Computed values

PBEsol (partly with r²SCAN force constants) + T-matrix run on 4H-silicon carbide [P63mc, no. 186], Br incorporated on the C sublattice, 4H, hexagonal C site, charge state +3 (remark: not checked against measurements; the defect's scattering is probably a little low; a weak resonance can come from the cell's size; from a small supercell, whose images affect the defect strongly) finished: phonon-scattering resonance frequency f_res = 4.6 THz
HSE06 (partly with r²SCAN force constants) + T-matrix run on cubic diamond (carbon), Na on a lattice site, +1 charge state with 2 unpaired e⁻ (remark: not checked against measurements; leaves out scattering by the defect's spin or reorientation; rough, as its spin state depends on the k-points) finished: phonon-scattering resonance frequency f_res = 6.2 THz